DFT results

Crystal & Space group & Case & Method & Remark & Result \\
\hline
Si2CGe & Pmm2, orthorhombic & neutral germanium monovacancy (site 3 of 3), 32-atom cell & DFT (PBEsol) & doubtful & N(E) within ~0.4 eV of E_F 0.190 states/eV per atom \\
Co4HfZrSi4 & P4/mmm, tetragonal & - & DFT (PBEsol) & - & N(E) within ~0.4 eV of E_F 0.563 states/eV per atom; polycrystalline shear modulus in the Voigt-Reuss-Hill approximation 116.1 GPa; E_VRH 292.6 GPa; elastic modulus C11 328.1 GPa; elastic modulus C12 135.1 GPa; elastic modulus C13 138.1 GPa \\
MnCoPdNi & Pmmm, orthorhombic & zinc at the nickel position, 12.5% Zn & DFT (PBE) & - & N(E) within ~0.4 eV of E_F 1.114 states/eV per atom; DOS spin polarization near E_F -29.57 %; net μ_spin per cell 47.45 μB; maximum site-projected spin moment 3.381 μB \\
PdPb2 & I4/mcm, tetragonal & - & DFT (PBEsol) & - & N(E) within ~0.4 eV of E_F 0.453 states/eV per atom \\
theta-CuGa2 & - & - & DFT (PBEsol) & - & N(E) within ~0.4 eV of E_F 0.263 states/eV per atom \\
Ti2NbTa2C5 & R3m, rhombohedral & phosphorus at the carbon position (site 3 of 5), 5% P & SCAN & - & N(E) within ~0.4 eV of E_F 0.297 states/eV per atom \\
GeSc2Se2Te2 & R3m, rhombohedral & chlorine at the selenium position (3-fold site), 1 in 8 & DFT (r2SCAN) & - & N(E) within ~0.4 eV of E_F 0.279 states/eV per atom \\
TiWN & P3m1, trigonal & - & PW91 & - & N(E) within ~0.4 eV of E_F 0.422 states/eV per atom \\
hcp Ir & - & substitutional platinum dopant, 1 in 36 & DFT (PBEsol) & - & N(E) within ~0.4 eV of E_F 1.165 states/eV per atom \\
AuCu3-type ScIn3 & - & - & DFT (PBE) & - & N(E) within ~0.4 eV of E_F 0.413 states/eV per atom \\
Nb3InN4 & Pm-3m, cubic & - & DFT (PBEsol) & - & N(E) within ~0.4 eV of E_F 0.561 states/eV per atom; polycrystalline shear modulus in the Voigt-Reuss-Hill approximation 40.51 GPa; E_VRH 115.9 GPa; frequency of the highest optical mode at Γ in the computed cell 512.0 cm^-1 \\
Ga3P2Sb & P3m1, trigonal & neutral interstitial copper, 24-atom cell & PBE+D3 & doubtful & N(E) within ~0.4 eV of E_F 0.160 states/eV per atom \\
NbMoSSe3 & P3m1 & neutral S vacancy, 24-atom cell & PBE+D3(BJ) & doubtful: the average over energy may be far from the value at the Fermi level itself, and can even change the other way & N(E) within ~0.4 eV of E_F 0.515 states/eV per atom \\
TaWS3Te & P3m1 & neutral Te-on-W antisite, 24-atom cell & r2SCAN+rVV10 & - & N(E) within ~0.4 eV of E_F 0.450 states/eV per atom \\
VFe2Sn & Fm-3m & neutral V vacancy, 32-atom cell & DFT (r2SCAN) & not the ground state; doubtful & N(E) within ~0.4 eV of E_F 0.887 states/eV per atom; DOS spin polarization near E_F -46.18 %; net μ_spin per cell 26.06 μB; maximum site-projected spin moment 2.236 μB \\
V4AlC3 MAX phase & P63/mmc & - & DFT (PBEsol) & - & N(E) within ~0.4 eV of E_F 0.410 states/eV per atom \\
Ti2ReRu & Fm-3m & W substituting for Re, 1 in 8 & DFT (PBE) & - & N(E) within ~0.4 eV of E_F 0.698 states/eV per atom \\
Al2InB3Sb3As3 & Cm & - & DFT (PBEsol) & - & N(E) within ~0.4 eV of E_F 0.163 states/eV per atom; enthalpy of mixing ΔH_mix from the Cm end members Al2InB3Sb6 and Al2InB3As6 77.94 meV per atom \\
MnFeNi2 & P4/mmm, tetragonal & copper at the nickel position, 6.25% Cu & DFT (PBE) & doubtful & N(E) within ~0.4 eV of E_F 0.905 states/eV per atom; DOS spin polarization near E_F -32.84 % \\
TaNbW2SeS7 & Pm, monoclinic & - & PBE+D3(BJ) & - & N(E) within ~0.4 eV of E_F 0.356 states/eV per atom; enthalpy of mixing ΔH_mix from the Pmm2 end members TaNbW2Se8 and TaNbW2S8 -3.142 meV per atom \\
Sn3C2Ge & P63mc, hexagonal & gallium at the tin position (next to 4 C), 16.7% Ga & r2SCAN+rVV10 & - & N(E) within ~0.4 eV of E_F 0.121 states/eV per atom \\
SrCaZr2Al8 & Cm, monoclinic & - & DFT (LDA) & - & N(E) within ~0.4 eV of E_F 0.484 states/eV per atom \\
NaTi2O3 & P-3m1, trigonal & - & optB88-vdW & - & N(E) within ~0.4 eV of E_F 0.352 states/eV per atom \\
LuTe2 & P4/nmm, tetragonal & - & DFT (r2SCAN) & doubtful & N(E) within ~0.4 eV of E_F 0.127 states/eV per atom \\